Simulation summary

We ran optB88-vdW//rev-vdW-DF2 on the dissociation of adsorbed MoF6 into adsorbed MoF5 and F on B-precovered Mo(110) (23.2 B atoms per nm²) (1.12 nm² cell) (remark: the same calculation in rev-vdW-DF2 missed its lab check on clean surfaces' barriers; only an estimate, as no saddle converged) and found that its intrinsic activation energy of the surface step, from the adsorbed reactant is 0.19 eV.